[HSE] tantalum on the hafnium site near the interface of a-HfO₂ on a-SiO₂, 0.1 Å into the amorphous HfO2 from interface 2, at a site bonded to 7 O (remark: one site in one model; the glass itself may hold the carrier; includes a wider rearrangement of the stack; not converged with the cell's size; this method missed its lab check): Et − Ev (-3/-4), a-SiO₂ = 5.97 eV, EC − Et (-3/-4, a-SiO₂) = 1.50 eV
[HSE] a Si vacancy near the interface of SiO2 on relaxed Si0.5Ge0.5(001), 8.9 Å into the Si0.5Ge0.5 from interface 2, at a site bonded to 2 Ge + 2 Si (remark: one site in one model; not converged with the cell's size; this method missed its lab check): Et − Ev (-1/-2), a-SiO₂ = 4.76 eV, EC − Et (-1/-2, a-SiO₂) = 2.71 eV
[HSE] interstitial O near the interface of SiO2 on the polar faces of 4H-SiC, 0.3 Å into the 4H-SiC from interface 1, the Si face, (0001), of 4H-SiC against SiO2, bonded to 1 C + 1 Si at charge 0, bonded to 4 Si at charge -2 (remark: one site in one model; one charge is only metastable; its depth differs with its charge; this method missed its lab check): Et − Ev (0/-2), a-SiO₂ = 5.76 eV, EC − Et (0/-2, a-SiO₂) = 1.71 eV
[HSE06+D3(BJ)] O vacancy near the interface of amorphous SiO₂ on one-layer MoS₂, 6.1 Å into the amorphous SiO2 from interface 1, at a site bonded to 2 Si (remark: one site in one model; a metastable level; this method missed its lab check): Et − Ev (+1/0), a-SiO₂ = 2.82 eV, EC − Et (+1/0, a-SiO₂) = 4.65 eV
[HSE] interstitial oxygen near the interface between amorphous SiO₂ and the underlying amorphous InGaZnO₄, 3.7 Å into the amorphous InGaZnO4 from interface 1, bonded to 1 O at charge +2, bonded to 2 Ga + 1 In at charge -2 (remark: one site in one model; a metastable level; the glass itself may hold the carrier; includes a wider rearrangement of the stack; not converged with the cell's size; its depth differs with its charge; this method missed its lab check): Et − Ev (-1/-2), a-SiO₂ = 2.06 eV, EC − Et (-1/-2, a-SiO₂) = 5.41 eV
[HSE] interstitial H near the interface of SiO2 on Si(111), 9.0 Å into the Si from interface 2, bonded to 2 Si at charge +1, bonded to 1 Si at charge -1 (remark: one site in one model; a metastable level; this method missed its lab check): Et − Ev (0/-1), a-SiO₂ = 4.34 eV, EC − Et (0/-1, a-SiO₂) = 3.13 eV
[HSE] H interstitial at SiO₂/polar Al₀.₂₅Ga₀.₇₅N interfaces, 1.0 Å into the amorphous SiO2 from interface 1, the metal face, (0001), of Al0.25Ga0.75N against SiO2, bonded to 1 O at charge +1, bonded to 1 Ga at charge -1 (remark: one site in one model; a metastable level; the H stays a proton, with its electrons on the stack's own atoms; this method missed its lab check): Et − Ev (0/-1), a-SiO₂ = 3.10 eV, EC − Et (0/-1, a-SiO₂) = 4.38 eV